First-principles data

HSE predicts that Fe replacing La (FeLa) in hexagonal La2O3 (space group P-3m1) (spin state with total moment 7 μB for defect charge +2 and 6 μB for defect charge +1) (remark: one vibration describes it poorly; such values missed their lab check) has a ħΩ (charge +2, +2/+1 configuration coordinate) of 16 meV, a Huang-Rhys parameter for charge state +1, from the relaxed geometry of charge state +2 of 55 and a ħΩ (charge +1, +2/+1 configuration coordinate) of 19 meV.
DD-PBE0 on HSE06 geometries predicts that Os on Si's site in 4H-SiC (space group P63mc) (4H polytype, charge +1, spin 1/2, on the quasi-cubic site of Si, about Cs symmetry) has a net unpaired spin on all carbon atoms combined of 0.21 electrons, a net unpaired spin on all osmium atoms combined of 0.63 electrons and a net unpaired spin on all silicon atoms combined of 0.16 electrons.
r2SCAN+rVV10 predicts that the band of the Si-N stretch of NH2 bonded to Si (2 modes per cell) at the reacting site after the step N-H* + Si(nPr)Cl3 → N-Si(nPr)Cl2* + HCl on NH2/NH-terminated β-Si3N4(0001) (6.0 NH2 nm⁻², 6.0 NH nm⁻²) (1.5 nm² supercell) (remark: not checked against measurements; the product may have lower forms) has a surface-normal component of the infrared intensity per cell of 30 km/mol.
r2SCAN+rVV10 predicts that the band of the C-C stretch of CH3 bonded to C (mixed with the N-C stretch of CH3 bonded to N; the higher in wavenumber of 2 such; 2 modes per cell) at the reacting site after the step N-H* + Hf(NEtMe)4 → N-Hf(NEtMe)3* + HNEtMe on (101) facet of SiO2 (α-cristobalite) terminated by NH2 at an areal density of 4.9 nm⁻² (1.6 nm² supercell) (remark: such values missed their lab check in r2SCAN+rVV10; one of several forms of this termination; the product may have lower forms) has an intensity-weighted centroid of the harmonic frequencies of 1022 cm-1.